Computed values

According to PBEsol on HSE06 geometries, C on Si's site next to S on C's site in 4H-SiC (P63mc) (4H polytype, charge +1, spin 1/2, on the hexagonal site of C and the quasi-cubic site of Si, about Cs symmetry, nucleus: S with 3 Si at 2.13 to 2.15 Å, part of the defect, 2.45 Å from the atom with the most spin) (remark: the isotropic part lacks core polarization) has an isotropic ³³S hyperfine coupling a of 44.0 MHz and an axial ³³S hyperfine coupling b (A∥ = a + 2b) of 1.75 MHz.
At the DFT-PBEsol level, the band of the Mo-N stretch of NH bonded to Mo and N (one mode per cell) at the reacting site after the step O-MoCl4* + N2H4 → O-MoCl3(NHNH2)* + HCl (earlier: MoCl5 binds at O-H and loses Cl as HCl) on α-cristobalite SiO2(101) with 4.9 single silanols per nm² (1.6 nm² cell) (remark: such values missed their lab check in r2SCAN+rVV10; the product may have lower forms) shows a harmonic wavenumber of 574 cm-1.
According to DFT-HSE06, Mg-site Tc (Tc_Mg) in MgO (net spin moment: 2 μB for charge +1, 1 μB for charge 0) (remark: the carrier changes its orbital on the way; from an extrapolated curve; such barriers missed their lab check, and real ones can be far lower) has a classical capture barrier from the configuration-coordinate curves (electron capture at charge +1) of 0.33 eV and a classical capture barrier from the configuration-coordinate curves (hole capture at charge 0) of 1.74 eV.
At the DFT-r2SCAN level, the O–O complex (O_i–O_i) in ferroelectric orthorhombic HfO2 (charge +2, at a 3-fold site of O, C1 symmetry, atom: the O with the 3rd shortest nearest-neighbour distance of the defect's 3, with 1 O and 3 Hf as neighbours) shows a single-atom (Einstein) wavenumber (stiffest axis, with all other atoms held) of 701 cm-1, a single-atom (Einstein) wavenumber (middle axis, with all other atoms held) of 582 cm-1 and a single-atom (Einstein) wavenumber (softest axis, with all other atoms held) of 352 cm-1.
According to ωB97X-D3(BJ), the bimolecular gas-phase exchange GaHF2 + BH3 → GaH2F + BH2F has a reaction entropy at 298 K and 1 bar of 9.8 J/(mol K) and a zero-point contribution to the reaction enthalpy of 1.4 kJ/mol.
At the HSE06 on r²SCAN geometries level, an In atom (bonded to 6 O; 3.00 Å from the defect) at an O vacancy holding two H (charge +2; as one H on metal and a hydroxyl; the missing O was bonded to 4 In; nearest metals In at 1.9 Å, In at 2.0 Å, In at 2.4 Å, In at 2.6 Å and In at 3.3 Å) in amorphous In-Zn-O with In:Zn = 2:1 (remark: such values missed their lab check, which had only other elements; a learned potential made the glass; includes a lasting rearrangement of the glass) shows a quadrupole coupling C_Q of ¹¹⁵In of 225 MHz.
At the HSE06 on r²SCAN geometries level, Si-site Tl impurity at the Frank partial bounding an extrinsic stacking fault in Si (Fd-3m, no. 227) (Burgers vector 1/3⟨111⟩, line along ⟨110⟩, fault plane (111), core structure: 5/7 ring, with every atom fourfold, one defect per 15.4 Å of line) (remark: not checked against measurements) shows a most stable charge state (at the core, Fermi level at mid-gap) of 1 e, a most stable charge state (in the bulk, Fermi level at mid-gap) of -1 e, a transition level above the bulk valence band (+1/-1, at the core) of 0.67 eV and a transition level above the bulk valence band (0/-1, in the bulk) of 0.20 eV.
According to r²SCAN+rVV10, the band of the antisymmetric deformation of CH3 bonded to C (6 modes per cell) at the reacting site before the step O-H* + O-SiH2(NHtBu)* → (O)2SiH2* + tBuNH2 (earlier: SiH2(NHtBu)2 binds at O-H and loses NHtBu as tBuNH2) on amorphous InGaZnO4 slab bearing 6.9 OH per square nanometer of surface (cell area 1.2 nm²) (remark: such values missed their lab check in r2SCAN+rVV10; one small patch, and a learned potential made the glass) has a harmonic wavenumber of the band's lowest mode of 1461 cm-1, a harmonic wavenumber of the band's highest mode of 1505 cm-1, a harmonic wavenumber (as seen by a field normal to the surface) of 1499 cm-1 and a harmonic wavenumber (as seen by a field parallel to the surface) of 1485 cm-1.
At the DFT-r2SCAN level, O vacancy with added F near the amorphous HfO2/amorphous SiO2 interface (2.7 Å into the a-HfO2 from interface 1) (remark: one site in one model; the glass itself may hold the carrier; includes a wider rearrangement of the stack; the same calculation in HSE06 missed its lab check) shows a transition level above valence band of amorphous HfO2 (+1/-1) of 3.98 eV.
At the HSE06 ΔSCF on r²SCAN+rVV10 geometries level, a C atom (bonded to 2 C and 2 Co) of intact adsorbed dicobalt hexacarbonyl tert-butylacetylene on hydroxylated monoclinic ZrO2(-111), with 4.5 bridging OH per nm² (coverage 0.75 per nm²) (remark: not checked against measurements; at best metastable, as a reacted form is lower; less sure, as electrons probably drifted into a level that the hole pulls down) shows a core-level C 1s binding-energy shift (relative to C bonded to 2 C and 2 Co in gaseous CCTBA) of -0.65 eV.
At the DFT-HSE06 level, an O vacancy with added 2 F near the interface of SiO2 on Si0.75Ge0.25(110) strained to Si (0.3 Å into the a-SiO2 from interface 1) (remark: one site in one model; shallow levels aren't counted) shows a stable charge across the gap of Si0.75Ge0.25 of 0.00 e.
According to DFT-PBEsol, the band of the O-H stretch of hydrogen-bonded OH bonded to two Al and Zn (the higher in wavenumber of 2 such; one mode per cell) at the reacting site after the step O-SiMe3* + ZnEt2 → O-ZnEt* + SiMe3Et (earlier: SiMe3(NMe2) binds at O-H and loses NMe2 as HNMe2) on hydroxylated α-Al2O3(0001), with 15.3 bridging OH per nm² (1.4 nm² cell) (remark: another conformer than in r2SCAN+rVV10; the product may have lower forms) has a mean length of the stretching bonds of 0.985 Å.
At the DFT-r2SCAN level, an O atom (bonded to 1 In and 2 Ga; 2.77 Å from the defect) at interstitial H (charge -1; as H on metal; nearest metals Ga at 1.5 Å, Ga at 2.2 Å, Ga at 2.6 Å, Ga at 3.2 Å and Ga at 3.3 Å) in amorphous In-Ga-O with In:Ga = 1:5 (remark: such values missed their lab check; a learned potential made the glass; usually not the lowest form at this charge) shows a quadrupole coupling C_Q of ¹⁷O of 4.76 MHz and a field-gradient asymmetry η of 0.37.
At the RPBE//rev-vdW-DF2 level, H2* splitting into 2 H* on Ru(0001) precovered with 3.1 Me-amd per nm² (1.59 nm² cell, Me-amd: N,N'-dimethylacetamidinate) (remark: an adsorbed state may be short-lived; no saddle was found on the path; the top lies below the separated reactants or products) shows an energy of the proposed path's top above the adsorbed reactant of -0.01 eV.
According to DFT-r2SCAN, a Si dangling bond (backed by two Si and one O) with added NH2 near the interface of La-doped HfO2/SiO2 on Si(001) (interface 4 (lower Si(001) face in contact with SiO2), 0.4 Å into the Si) (remark: one site in one model; shallow levels aren't counted; a lower structure may be missing; its depth differs with its charge) has a stable charge across the gap of Si of 0.00 e.
At the PBEsol on HSE06 geometries level, Al-site Os (Os_Al) in AlN (charge 0, spin 1/2, about Cs symmetry, nucleus: N with 3 Al at 1.86 to 1.88 Å and 1 Os at 2.00 Å, 2.0 Å from the atom with the most spin) shows an isotropic ¹⁴N hyperfine coupling a of 1.63 MHz, an axial ¹⁴N hyperfine coupling b (A∥ = a + 2b) of 3.01 MHz, a quadrupole coupling eQVzz/h of ¹⁴N of -1.25 MHz and a net spin on the atom (in its Voronoi cell) of 0.060 electrons.
At the rev-vdW-DF2 with HSE06 band edges level, the Cl interstitial (Cl_i) in InAl3P4 (P-43m, no. 215) (chemically ordered alloy, elemental reservoirs (Δμ_i = 0 for all species)) (remark: a lower state may be missing; not checked against measurements) shows a formation energy with Fermi level in mid gap of 1.58 eV and a most stable charge with Fermi level in mid gap of 1 e.
At the binary-encounter-Bethe (BEB) theory on G0W0 levels//ωB97X-D3(BJ) level, gaseous InH2Me (name: dihydrido(methyl)indium) (remark: not checked against measurements) shows a total electron-impact ionization cross section at 70 eV of 8.66 Å², a total electron-impact ionization cross section at 100 eV of 8.39 Å², a total electron-impact ionization cross section at 200 eV of 6.74 Å², a total electron-impact ionization cross section at 500 eV of 4.07 Å² and a total electron-impact ionization cross section at 1000 eV of 2.51 Å².
At the DD-r²SCAN level, the Sc–N complex (Sc_Ga–N_i) in GaN (net spin moment: 1 μB for charge +2, 2 μB for charge +1) shows a mass-weighted displacement ΔQ between the charge states (+2/+1) of 3.39 amu^½ Å and a largest displacement of an atom between the charge states (+2/+1) of 0.51 Å.
At the harmonic transition-state theory on r²SCAN+rVV10//rev-vdW-DF2 level, the Si2Cl6* → 2 SiCl3* reaction on silicon-terminated CoSi2(111) carrying a 1.8 nm⁻² PF3 precoverage (surface cell area 1.12 nm²) (remark: the same calculation in rev-vdW-DF2 missed its lab check on clean surfaces' barriers; a lower path, on which other bonds change too, may exist; only an estimate, as no saddle converged; may be too fast, as any rise to the separated fragments isn't counted) shows a log10 of the forward rate constant in s⁻¹ (200 °C) of -12.6, a log10 of the forward rate constant in s⁻¹ (300 °C) of -8.3, a log10 of the forward rate constant in s⁻¹ (400 °C) of -5.3 and a log10 of the reaction probability per collision from the gas (300 °C, if the layer doesn't block it) of -20.1.
At the RPBE on rescaled r²SCAN geometries level, the S interstitial (S_i) in Ta (P42/mnm, no. 136) (P_S2 = 1 bar, solid solution only, compounds not considered) (remark: not checked against measurements; beyond the dilute limit, so only a formal value) shows a log10 of the solubility in S atoms per host atom (100 °C) of 3.9 and a log10 of the solubility in S atoms per host atom (400 °C) of -0.4.
At the r²SCAN on HSE06 geometries level, La-site vanadium in hexagonal La2O3 (P-3m1, no. 164) (charge 0, spin 1, about C3v symmetry, nucleus: La with 7 O at 2.36 to 2.75 Å, 3.93 Å from the atom with the most spin, mean of 6 alike) (remark: hardly checked against measurements for such a metal; the isotropic part lacks core polarization) shows an isotropic ¹³⁹La hyperfine coupling a of -2.66 MHz and an axial ¹³⁹La hyperfine coupling b (A∥ = a + 2b) of -0.24 MHz.
At the r²SCAN molecular dynamics level, the recoil ejection of Si(NH3) from the surface of β-Si3N4 (0001) face with 6.0 NH2 and 6.0 NH per nm², with HCl then added at 0.7 per nm² (Si(NH3) given 33.18 eV along the outward surface normal as one unit, bound by 3 Si-N bonds, Si 2.70 Å beneath the top atom, 1.50 nm² cell, T = 0 K, one MD run, leaving fragment counted as the kicked atoms and any ligands that stayed on them, without those that detached) shows a rise of the departing fragment (at 38.03 fs) of 3.53 Å, a rise of the departing fragment (at 45.33 fs) of 4.03 Å, a rise of the departing fragment (at 69.95 fs) of 4.50 Å, a rise of the departing fragment (at 84.3 fs) of 5.05 Å and a rise of the departing fragment (at 97.09 fs) of 5.51 Å.
At the r²SCAN+rVV10 on r²SCAN geometries level, (100) cleavage through a layer of substitutional Cu on Mo sites in Mo (Im-3m, no. 229) (2.52 Cu atoms/nm² (1 per 4 primitive surface cells), charge-neutral supercell, cleaved between atomic layers 1.58 Å apart) (remark: not checked against measurements; r2SCAN probably overstates the clean faces' magnetism) shows a change in the rigid work of separation per Cu atom (from the pure crystal's) of -2.21 eV, a peak traction (in rigid separation, estimated at r2SCAN's peak opening) of 40.7 GPa and a relative change in the peak traction (from the pure crystal's, estimated at r2SCAN's peak opening) of -8.7 %.
According to rev-vdW-DF2, Co_2/H:Ge(100)-(2×1), each dimer atom singly H-capped (putative ground state, reactive adsorption included) (remark: the same calculation in r2SCAN+rVV10 missed its lab check; it reacts with the surface, and a lower structure may well be missing) has an energy per atom relative to the bulk metal of 1.67 eV and a binding energy per atom against free atoms (positive if bound) of 3.50 eV.
At the r²SCAN+rVV10 level, a freestanding (101)-oriented rutile GeO2 (P42/mnm) film 6 cation layers thick (2×1 surface supercell (46 Å²), each surface carrying 2 additional O as peroxo species) (remark: not checked against measurements) shows a change from the bulk in the spacing between cation layers 1 and 2 (counted from the surface, mean of both faces) of 1.9 %, a change from the bulk in the spacing between cation layers 2 and 3 (counted from the surface, mean of both faces) of 0.0 % and a change from the bulk in the spacing between cation layers 3 and 4 (counted from the surface, mean of both faces) of 0.0 %.
According to LC-ωPBE-D3(BJ)/SMD//B3LYP-D4 with no outer waters, the binding of C8H4O4²⁻ to [Fe(H2O)6]³⁺ in water to give [Fe(C8H4O4)(H2O)4]⁺ and 2 H2O (ligand, in any protonation state: phthalate) (remark: the same calculation in ωB97M-V/SMD missed its lab check; the method's mean absolute error on like measurements is 10.4 log units) has a log10 of the binding constant at 25 °C of 25.5.
At the RPBE on rescaled r²SCAN geometries level, one additional O atom incorporated in an amorphous W64B20N16 matrix (averaged over cells, excluding ZPE) (remark: not checked against measurements; a most stable site has a host atom moved to another place, and a lower one may have been missed; a learned potential made the glass) shows a solution energy at the most stable site (per atom, from triplet O2 gas) of -2.09 eV.
According to PBEsol on r²SCAN geometries, Pt-site Sc (Sc_Pt) in PtAl2 (Fm-3m, no. 225) (rich limits from the elemental reference phases or the onset of spontaneous vacancy formation, neglecting secondary compound phases) (remark: not checked against measurements) has a solution energy (Pt-rich, Sc from bulk Sc) of 4.00 eV and a solution energy (Al-rich, Sc from bulk Sc) of 1.40 eV.
At the LAK on r²SCAN geometries level, an In atom (bonded to 5 O; 3.62 Å from the defect) at an O vacancy holding one H (charge +1; as H on metal; the missing O was bonded to 3 In and 1 Ga; nearest metals Ga at 1.9 Å, In at 2.1 Å, In at 2.3 Å, In at 2.7 Å and In at 3.6 Å) in amorphous In-Ga oxide (In:Ga = 1:2) (remark: such values missed their lab check, which had only other elements; a learned potential made the glass) shows a quadrupole coupling C_Q of ¹¹⁵In of 192 MHz.
At the DFT-r2SCAN level, β-Ga2O3:Se (C2/m, [Se] = 6.3×10²⁰ cm⁻³, on 1.11% of O sites) (q = 0 dopants in a periodic supercell, 3 Ga first neighbours incl. 1 tetrahedral Ga, undoped-host r2SCAN lattice parameters, scalar-relativistic) (remark: the same calculation in HSE06 missed its lab check; other states lie between the host-like edges) shows a computed change in the band gap on doping (between the host-like band edges) of 0.110 eV.
According to r²SCAN molecular dynamics, one impact of a neutral 25 eV Ar atom on free sheet of graphene (θ_i = 0° from the normal, aim point 0.1 Å off the center of the widest top-layer gap, impact parameter b = 1.32 Å (top C) and 1.36 Å (top C), T_slab = 0 K, depth = 0 at the topmost host atom, positive downward) (remark: one trajectory, not a mean) has a gain in potential energy (at 1.2 fs) of -0.02 eV, a gain in potential energy (at 7.1 fs) of 0.45 eV, a gain in potential energy (at 13.2 fs) of 3.67 eV, a gain in potential energy (at 20.4 fs) of 13.05 eV, a gain in potential energy (at 22.3 fs) of 14.74 eV and a gain in potential energy (at 48 fs) of 12.24 eV.